Simulation summary

We ran RPBE ΔSCF on r²SCAN+rVV10 geometries on a surface Si atom (bonded to 4 Co and 2 Si, and to O of the adsorbate; 3.1 Å below the adsorbate-free surface's top heavy atom) beside reacted O3 (split into 2 × O (on Si) and O (on Co and Si)) on adsorbate-free CoSi2(111) cut to expose an intact Si-Co-Si sandwich layer (adsorbed at an areal density of 0.91/nm²) (remark: its lab check passed, but had no case like this; other products may be lower) and found that its Si 2p3/2 BE (vs. EF, one-point calibration to experiment) is 100.12 eV and its binding energy offset of the silicon 2p3/2 photoemission peak from the substrate's own peak is 0.63 eV. We ran r2SCAN meta-GGA on a Zn atom (bonded to 4 O at 1.94 to 1.99 Å) in a-InGaZnO (In:Ga:Zn = 2:1:3) (defect-free quenched configuration #2) (remark: such values missed their lab check; a learned potential made the glass) and found that its ⁶⁷Zn C_Q is 13.1 MHz and its EFG tensor asymmetry is 0.51. We ran r²SCAN with HSE06 band edges on Hf on Zn's site in Zn2SnO4 (P4122) (on the 4a site with 6 O neighbours at a mean 2.13 Å, in the growth that favours it most, with chemical potentials relative to the elements of -5.8 eV for Hf and -0.48 eV for Zn) (remark: not checked against measurements) and found that its formation energy in the +2 charge state with the Fermi level at the valence band maximum is -4.43 eV and its defect formation energy with EF halfway between the VBM and CBM is -1.16 eV. When an ordered monolayer of the thiol C18H38S (R-SH → RS* + H*, R = octadecyl, H* on a surface anion) on bare anatase TiO2(101) (2.58 molecules per nm², 1 per cell) is calculated with r²SCAN+rVV10 on rev-vdW-DF2 geometries (remark: not checked against measurements; protons moved, so the layer isn't quite the equation's product), the monolayer formation energy per molecule from the uncoated substrate and the vapor (negative values favorable) is -2.38 eV. When the reaction NH* → H* + N* on Al/Ni-terminated NiAl(110) is calculated with rev-vdW-DF2, the N-H bond length in the transition state (breaking bond) is 1.53 angstrom, the ν_imag of the transition state (magnitude, slab frozen) is 1174 cm-1, the net Bader charge on the adsorbate in the activated complex is -1.61 e and the ZPE(TS) − ZPE(reactant state) is -0.18 eV. We ran r²SCAN + T-matrix and Boltzmann transport on the point defect Ga_C in 4H-silicon carbide (P6_3mc) (4H polytype, hexagonal carbon site, q = +1, 2 unpaired spins, without phonon-carrier scattering, orientation-averaged) (remark: this method missed its lab check on dopants that give free carriers; the defect's scattering is probably a little low; leaves out scattering by the defect's spin or reorientation; rough, as it's largely extrapolated to long waves) and found that its κph (T = 300 K, n_def = 1 × 10²¹ cm⁻³) is 48.1 W m-1 K-1. When the etch step HBr(g) → Br (on 1 Hf) + H (on 1 O) (HBr splitting its H-Br bond, starting over Hf and O) on bare amorphous HfO2 surface (1.19 nm² surface cell) is calculated with HSE06-D3(BJ)//r²SCAN+rVV10 (remark: not checked against measurements; one patch of a glass that a learned potential made), the adsorption energy E_ads prior to reaction, with negative values for exothermic adsorption is -0.51 eV and the reaction energy from the separated reactants to the product is -2.36 eV. When the reaction O(surface) + F2(g) → 2 F(surface) + 1/2 O2(g) on restructured fluorinated (10-10)-oriented wurtzite ZnO surface with F, after exchanging 2.2 × 10¹⁴ O atoms/cm² for 2 F apiece (1.34 nm² surface cell) is calculated with rev-vdW-DF2//r²SCAN+rVV10 (remark: not checked against measurements; a rebuilt layer, which a real surface needn't reach), the mean differential reaction energy over the range from zero to this coverage is -4.18 eV. When *CH3NH → *CH2NH + *H on RuAl(100) (Al-terminated) is calculated with r²SCAN+rVV10//rev-vdW-DF2 (remark: not checked against measurements), the reaction energy with each species adsorbed separately is 0.87 eV. We ran HSE06-D3//r²SCAN+rVV10 on AlHMe2 adsorbed on amorphous SiO2 with 4.1 OH per nm² (coverage 0.69 per nm², intact) (remark: the same calculation in r2SCAN+rVV10 missed its lab check; one small patch, and a learned potential made the glass; counts from the monomer, though the vapour can be largely dimers; the surface is metastable, as it has a lower form; at best metastable, as a reacted form is lower in r2SCAN+rVV10) and found that its energy of adsorption, negative when adsorption is favorable is -1.33 eV. When H diffusion into the Cu(111) surface (the most weakly bound atom of an adsorbed layer of 9.9 H atoms/nm² (5 per cell), with the others left on the surface, from its most stable site on the surface to that up to 2.15 Å deep, no tunneling) is calculated with BEEF-vdW + harmonic transition-state theory on rescaled rev-vdW-DF2 geometries and vibrations (remark: not checked against measurements; the saddle leads to a state with another adatom moved), the log10 of the rate coefficient in 1/s at 200 °C is 4.9, the log10 of the rate coefficient in 1/s at 300 °C is 6.3 and the log10 of the rate coefficient in 1/s at 400 °C is 7.3. We ran optB88-vdW//rev-vdW-DF2 on CH3NC(CH3)NC* → CH2NC(CH3)NC* + H* on Co/Si-terminated CoSi(100) (remark: the same calculation in rev-vdW-DF2 missed its lab check) and found that its activation energy (Ea) relative to the adsorbed reactant state is 0.77 eV. We ran r2SCAN meta-GGA on the C_i–O_i pair in diamond cubic silicon (Fd-3m) (charge 0, Cs symmetry, local vibrational mode: the 3rd highest of 5) and found that its ν_harm(¹⁸O) − ν_harm(¹⁶O) for isotopic substitution of the defect O is -35.0 cm-1. We ran PBE0-D3(BJ)//ωB97X-D3(BJ) on the removal of SiH3 from gaseous Rh(SiH3)(CO)2 to leave Rh(CO)2 (remark: not checked against measurements) and found that its bond dissociation energy D_0 is 2.78 eV. When the intermediate in the aqueous cleavage of the Si-C bond of Si(OH)3-CH2SiH3 (a cluster model of SiC or SiCO) by F⁻ (2 further explicit waters, etchant at 1 mol/L, associative path; at this point: adduct) is calculated with B3LYP-D4/C-PCM, the Si(central)–C(leaving) bond length is 1.883 angstrom, the interatomic distance between Si and F in the new bond is 1.791 angstrom and the new bond–leaving group bond angle is 91 degrees. We ran PBE0-D3(BJ)//ωB97X-D3(BJ) on the formation of the SiOF⁺/OH⁻ ion pair in electron collisions with free SiOF(OH) molecules (remark: not checked against measurements) and found that its thermodynamic threshold energy at 0 K is 13.79 eV. We ran r2SCAN meta-GGA on the point defect Ru_Si in zinc-blende Si0.5Ge0.5 (F-43m) (atomically ordered alloy, global-minimum geometry for each charge state q) (remark: the same atoms are lower as another defect; not checked against measurements) and found that its minimum eigenvalue of the elastic dipole tensor P(q = -1), electron chemical potential at the VBM (positive for a defect that expands the host) is -2.6 eV, its median eigenvalue of Pij for q = -1 and EF = Ev (positive = lattice expansion) is -2.2 eV and its largest principal elastic dipole component, q = -1, Fermi level referenced to and set at the VBM (positive sign for lattice dilation) is 4.6 eV. When the gas-phase reaction SiMe3Cl + HF → SiMe3F + HCl is calculated with PBE0-D3(BJ) (remark: not checked against measurements; the barrier from the reactants' complex may be much higher), the enthalpy of activation, ΔH‡, at T = 298 K for a single step, with separated reactants as the zero of enthalpy is 105.5 kJ/mol and the entropy of activation at 298 K and 1 bar (elementary step, from separated reactants) is -134 J/(mol K). When the He + O system (two neutral atoms in free space) (state: lowest found, energy reference: free atoms) is calculated with scalar-relativistic ωB97M-V (remark: not checked against measurements), the interatomic potential at 0.6 Å is 17.37 eV, the interatomic potential at 0.7 Å is 8.827 eV, the interatomic potential at 0.8 Å is 5.037 eV, the interatomic potential at 0.9 Å is 3.384 eV, the interatomic potential at 1 Å is 2.674 eV and the interatomic potential at 1.1 Å is 2.381 eV. We ran HSE06-D3(BJ)//r²SCAN+rVV10 on an inhibitor layer of pyridine (bound by pyridine → pyridine*) on amorphous Al2O3 with 7.2 OH per nm² (1.11 nm² cell) (remark: r2SCAN+rVV10 missed its lab check on layers' densities and losses; one more molecule would fit; one patch of a glass that a learned potential made; the slab has a lower form) and found that its stepwise reaction energy per added molecule for a coverage increase from 0 to 0.9 molecules/nm² is -1.44 eV and its stepwise reaction energy per added molecule for a coverage increase from 0.9 to 1.8 molecules/nm² is -0.98 eV. When a free-standing 0.63 nm diameter [100] nanowire of ZrN (Fm-3m) (12 atoms per repeat, as Zr6N6, 300 K, current along the wire) is calculated with r2SCAN meta-GGA (remark: not checked against measurements), the Sharvin conductance at a Fermi-level offset of -0.2 eV is 3.19 G₀, the Sharvin conductance at a Fermi-level offset of -0.1 eV is 3.92 G₀, the Sharvin conductance at a Fermi-level offset of +0.1 eV is 3.97 G₀ and the Sharvin conductance at a Fermi-level offset of +0.2 eV is 3.95 G₀. We ran PBE0-D3(BJ) on r²SCAN+rVV10 geometries on the reaction Si-O + HF → Si-F + H-O of one molecule with one Si-O bond in p-OSG (SiCOH) with 2 CH3 per 3 Si (cell composition Si27C18O45H54) (site selected as typical, Si–O distance 1.62 Å, first shell of 3 O and 1 C for the attacked Si and 2 Si for the leaving O, Si–O–Si = 139°) (remark: the glass is a bond-switching model; the highest of 2 saddles) and found that its calculated gamma-point energy gap of the simulation cell at the TS geometry is 7.48 eV. When the gas-phase reaction BMe2(NC4H8) → BMe2 + NC4H8 (NC4H8: pyrrolidino) is calculated with a collision-limit estimate on ωB97M(2)//PBE0-D3(BJ) (remark: not checked against measurements), the log10(k∞,max/s⁻¹) at 200 °C is -37.7, the log10(k∞,max/s⁻¹) at 300 °C is -27.5 and the log10(k∞,max/s⁻¹) at 400 °C is -20.4. We ran HSE06 hybrid DFT on C on Si's site next to a vacancy of Si in β-Si3N4 (P63/m) (charge 0, spin 1, about C1 symmetry, nucleus: Si with 4 N at 1.70 to 1.80 Å, 1.7 Å from the atom with the most spin) (remark: the ground state is unsure; the isotropic part lacks core polarization) and found that its smallest-magnitude principal value of the ²⁹Si hyperfine tensor is 14.2 MHz, its ²⁹Si hyperfine parameter A2 (principal values ordered by magnitude) is 16.3 MHz and its largest-magnitude principal value of the ²⁹Si hyperfine tensor is 17.0 MHz.